crystal, symmetry, method, incompressibility [GPa]
Cs2NiPd2Se4, Fmmm, SevenNet-0 (machine-learned potential), 15
orthorhombic ZrVZn, No. 74, PET-OMat-S (machine-learned potential), 115
K3AuSi3Ge, Pmn21, PET-MAD-S 1.6 (machine-learned potential), 24
monoclinic HgMg4ZnS4Se2, No. 8, PET-OMAD-S (machine-learned potential), 55
tetragonal Na12O4BrClI2, No. 139, MACE-MPA-0 (machine-learned potential), 31
cubic ordered AlSb0.75As0.25, No. 215, r²SCAN, 60
orthorhombic MgZnHF3, No. 63, PBEsol, 87
orthorhombic TiMoCo2Si2, No. 26, PET-OMat-S (machine-learned potential), 208
tetragonal ordered CsI0.5Br0.5, No. 123, LDA, 15
K2Li2HfTiN4, I-42m, PET-OMat-S (machine-learned potential), 61
TiVSi4, Amm2, PET-OMat-S (machine-learned potential), 142
Ga2AlNP2, Cm, PBE, 96
tetragonal ordered K2Se0.5S0.5, No. 123, r²SCAN, 19
RuRh2Al3, P-3m1, MACE-MPA-0 (machine-learned potential), 210
rhombohedral Sn2GeSi3N8, No. 160, PET-MAD-S 1.6 (machine-learned potential), 237
monoclinic Mg7ZnS6SeTe, No. 8, SevenNet-l3i5+D3(BJ) (machine-learned potential), 56
LaSnPb2, P4/mmm, MACE-MPA-0 (machine-learned potential), 52
trigonal Hg3Zn3Se3TeS2, No. 157, r²SCAN+D3(BJ), 59
tetragonal Y3InPN3, No. 123, SevenNet-0 (machine-learned potential), 114
Y3NiPd2Al3, P-6, MACE-MPA-0 (machine-learned potential), 82
tetragonal MgGeP2, No. 122, r²SCAN, 72
Ta3NbN4, C2, SevenNet-0 (machine-learned potential), 331
rhombohedral ordered GeTe0.75S0.25, No. 160, PBE, 36
monoclinic NiCdSb4, No. 14, PET-OMat-S (machine-learned potential), 64